Computed values

Compound  Case  Method  Remark  Change in work function on coating [eV]
(110) face of bare tantalum  ordered monolayer of the phosphonic acid C8H19O3P (R-PO(OH)2 → RPO3* + H2, R = octyl), 5.21 molecules/nm², 2 per cell  rev-vdW-DF2  this kind of calculation missed its lab check; such changes were mostly too negative  -2.98
(111) face of bare iridium  ordered monolayer of the thiol C12H23F3S (R-SH → RS* + ½ H2, R = 12,12,12-trifluorododecyl), 3.14 molecules/nm², 1 per cell  optB88-vdW on rev-vdW-DF2 geometries  this kind of calculation missed its lab check; such changes were mostly too negative; noisy by about 0.05 eV  -0.64